Simulation summary

According to hybrid DFT (HSE06), Zn3GaCu2 in P-4m2, no. 115 has a theoretical band gap of 0.00 eV. At the r2SCAN+rVV10 level, AlCo3 in Pm-3m, no. 221 shows a density of states within about 0.4 eV of the Fermi level of 0.591 states/eV per atom, a spin polarisation near the Fermi level of -46.06 % and a largest spin moment on one atom of 1.598 μB. According to DFT (r2SCAN), GaBiAg2Te4 in I-4, no. 82 has a hole mass (harmonic mean over directions) of 0.492 m_e. According to DFT (PBEsol), In2RhY in Cmcm, no. 63 (biaxially strained by +0.8% in the (100) plane) has a density of states within about 0.2 eV of the Fermi level of 0.565 states/eV per atom, an energy relative to the unstrained cell of 0.830 meV/atom and a mean in-plane stress, positive in tension of 0.656 GPa. According to hybrid DFT (HSE06), chalcopyrite SnZnN2 in I-42d, no. 122 (pressure: 5 GPa) has a lowest optical phonon at the zone centre (negative if imaginary) of 146.5 cm⁻¹. When HgTe (zincblende, F-43m) is measured, the band gap is 0.0 eV (298 K, zero-gap, direct). At the r2SCAN0 level, cinnabar HgTe shows a theoretical smallest direct gap of 2.253 eV. According to hybrid DFT (HSE06), InGaZnSc in Pmmm, no. 47 has a density of states within about 0.2 eV of the Fermi level of 0.239 states/eV per atom and a mean Fermi velocity of 9.736 10⁵ m/s. According to DFT (PBEsol), In4AuAg in P4/mmm, no. 123 has a resistivity at 300 K of 8.3 μΩ cm. At the GFN1-xTB (tight binding) level, NbTiSe4 in P2/m, no. 10 (biaxially strained by +2% in the (001) plane) (remark: doubtful: it relaxed to a cell whose proportions differ from the given one's by over 8%) shows a lowest optical phonon at the zone centre (negative if imaginary) of 50.55 cm⁻¹. According to DFT (PBEsol), Nb2Ta3TiN6 in R32, no. 155 has a resistivity at 300 K of 23.6 μΩ cm. According to DFT (PBEsol), Y4N3 in Pm-3m, no. 221 has an energy of formation of -1.53 eV per atom. At the DFT (LDA) level, BiRu2Mn in Fm-3m, no. 225 (lattice parameters set to MnRu2Sb values) shows a net moment of 1.01 μB per atom. At the HISS level, TiYB4 in Immm, no. 71 (lattice parameters set to YZrB4 values) shows a density of states within about 0.2 eV of the Fermi level of 0.184 states/eV per atom. In experiments on Mg2GeO4 (spinel, Fd-3m), the optical gap is 5.1 eV (film, spectroscopic ellipsometry). According to r2SCAN+D3(BJ)-ATM, Mg2GeO4 in I-42d has a theoretical band gap of 4.09 eV. At the vdW-DF-cx level, HgGaI in P3m1 shows a density of states within about 0.2 eV of the Fermi level of 0.028 states/eV per atom. At the PET-MAD-S 1.6 (machine-learned potential) level, CdCu2GeSe2Te2 in Fmm2, no. 42 shows a bulk modulus of 54 GPa.